First-principles data

Σ3 (111) symmetric tilt grain boundary about the [1-10] axis in CsCl-type RuAl, with Cu substituting for Al, segregant areal density 1.62 nm^-2 by DFT (PBEsol) (remark: not checked against measurements) -> ΔE_seg, most stable site, referenced to the like site in bulk RuAl (negative for binding) -0.53 eV